Simulation summary

With GGA-PBEsol, we obtain for Ca₂HfZrSb₄ (space group P2/m, #10) an atomic volume of 27.0 Å3/atom.